Computed values

amorphous HfO2 with 6.7 OH per nm², reaction O-[C3H9Si]* + GaMe3 → O-GaMe2* + [C3H9Si]Me (GaMe3 = trimethylgallium) at a full inhibitor layer of (dimethylamino)trimethylsilane (bound by SiMe3(NMe2) + H* → SiC3H9* + C2H7N; 2.5 per nm²), 1.19 nm² cell, gas at 10 Pa by transition-state theory on HSE06-D3(BJ)//r²SCAN+rVV10 (remark: not checked against measurements; one patch of a glass that a learned potential made; with estimated vibrations) => log10 of the net rate per site in s⁻¹ at 150 °C, ignoring competing reactions -24.6, log10 of the net rate per site in s⁻¹ at 250 °C, ignoring competing reactions -20.5, log10 of the net rate per site in s⁻¹ at 350 °C, ignoring competing reactions -17.7